Formula & Symmetry & Method & Formation energy [eV per atom] \\
\hline
Zr$_{4}$Nb$_{2}$C$_{3}$P$_{3}$ & C2/c & r²SCAN & -1.14 \\
Tb$_{5}$CuBi$_{3}$ intermetallic & P$\bar{6}$2m & r2SCAN+rVV10 & -0.82 \\